DFT results

| compound | space group | case | theory | surface energy [J/m²] |
|---|---|---|---|---|
| BaO3 (100) | Aea2, #41 | - | DFT-r2SCAN | 0.44 |
| Sn2P2Se6 (tin hexaselenohypodiphosphate) | Pc, #7 | (10-2) surface plane | r2SCAN+rVV10 | 0.29 |
| LiAg3 (111) | Pm-3m, #221 | - | DFT-r2SCAN | 0.83 |
| TaSi15C16 (111) | Cm, #8 | - | DFT-r2SCAN | 2.48 |
| ZnXe7I8F56 | C2/m | (130) surface | r2SCAN+rVV10 | 0.16 |
| ordered GaSb0.5P0.5 (101) | I-42d, #122 | - | DFT-r2SCAN | 0.88 |
| B2 PdBe (100) | - | - | DFT-r2SCAN | 1.86 |
| TlSn2Se3 (010) | Immm, #71 | - | RPBE | 0.02 |